K3Sr2UO6 in C2/m by r2SCAN+U => number of 3p electrons per potassium atom in filled states 6.0, K 3p-band center vs. VBM (occupied states) -13.77 eV, number of 6d electrons per uranium atom in filled states 1.7, U 6d-band center vs. VBM (occupied states) -3.47 eV, number of 5f electrons per uranium atom in filled states 2.6, U 5f-band center vs. VBM (occupied states) -1.44 eV
C₂₂H₃₂N₂O₅ in P1 by r2SCAN+rVV10 => number of 2p electrons per carbon atom in filled states 2.8, C 2p-band center vs. VBM (occupied states) -4.29 eV, number of 1s electrons per hydrogen atom in filled states 0.7, H 1s-band center vs. VBM (occupied states) -4.88 eV, number of 2p electrons per oxygen atom in filled states 4.5, O 2p-band center vs. VBM (occupied states) -3.22 eV